Simulation summary

| Crystal | System | Method | Remark | Effective coordination number of N | Mean bond length of N [Å] |
|---|---|---|---|---|---|
| layered hexagonal (held flat) Al0.75Sc0.25N with Gd on 2.08% of the cation sites | stress-free, one quasi-random Al35Sc12GdN48 cell | r2SCAN+rVV10 | - | 4.5 | 2.002 |
| rock salt AlN with Li on 4.17% of the cation sites and Ti on 8.33% of the cation sites | stress-free, one quasi-random Al42Ti4Li2N48 cell | r2SCAN+rVV10 | - | 5.9 | 2.026 |
| sphalerite-structure Al0.67Sc0.33N:Lu (16.7 at.% of cations) | zero pressure, one Al24Sc16Lu8N48 SQS | r2SCAN+rVV10 | - | 3.8 | 1.996 |
| zinc blende Al0.75Sc0.25N with Lu on 4.17% of the cation sites | stress-free, one quasi-random Al34Sc12Lu2N48 cell | r2SCAN+rVV10 | - | 3.8 | 1.944 |
| wurtzite AlN with B on 16.7% of the cation sites and Lu on 16.7% of the cation sites | stress-free, one quasi-random Al32B8Lu8N48 cell | r2SCAN+rVV10 | - | 2.8 | 1.773 |
| wz-GaN:Ca,Sn with 16.7% Ca and 16.7% Sn as percentages of all cation sites | zero pressure, one Ga32Ca8Sn8N48 SQS | r2SCAN+rVV10 | - | 3.6 | 1.994 |
| layered hexagonal phase of Al0.67Sc0.33N with an indium cation fraction of 2.08%, constrained to stay flat | zero pressure, one Al31Sc16InN48 SQS | r2SCAN+rVV10 | - | 4.6 | 2.018 |
| V,N-codoped t-HfO2 (P42/nmc) with 6.25% V on the cation sublattice and 3.12% N on the anion sublattice | zero pressure, one Hf30V2O62N2 SQS | r2SCAN+rVV10 | the tetragonal cell is distorted, and is tetragonal only on average | 1.1 | 1.710 |
| wz-AlN:Mg,Si with 25% Mg and 25% Si as percentages of all cation sites | zero pressure, one Al24Mg12Si12N48 SQS | r2SCAN+rVV10 | - | 3.5 | 1.859 |
| wurtzite GaN with Mg on 8.33% of the cation sites and Si on 8.33% of the cation sites | stress-free, one quasi-random Ga40Mg4Si4N48 cell | r2SCAN+rVV10 | - | 3.8 | 1.924 |
| layered hexagonal (held flat) GaN with Ca on 8.33% of the cation sites and Zr on 8.33% of the cation sites | stress-free, one quasi-random Ga40Ca4Zr4N48 cell | r2SCAN+rVV10 | - | 3.6 | 1.989 |
| (Zn, Ta) co-doped layered hexagonal AlN with 25% Zn and 12.5% Ta on the cation sites, layers held flat | zero pressure, one Al30Zn12Ta6N48 SQS | r2SCAN+rVV10 | - | 4.3 | 1.976 |
| wurtzite Ga0.75Sc0.25N with La on 8.33% of the cation sites | stress-free, one quasi-random Ga32Sc12La4N48 cell | r2SCAN+rVV10 | - | 3.7 | 1.999 |
| wurtzite Al0.67Sc0.33N with Y on 4.17% of the cation sites | stress-free, one quasi-random Al30Sc16Y2N48 cell | r2SCAN+rVV10 | - | 3.7 | 1.957 |
| HfO2 (polar orthorhombic, No. 29) doped with Ta on 3.12% of cation sites and N on 1.56% of anion sites | zero pressure, one Hf31TaO63N SQS | r2SCAN+rVV10 | - | 3.6 | 2.095 |
| wurtzite AlN with Mg on 8.33% of the cation sites and Si on 8.33% of the cation sites | (0001) film at +2% biaxial strain, one quasi-random Al40Mg4Si4N48 cell | r2SCAN+rVV10 | - | 3.8 | 1.898 |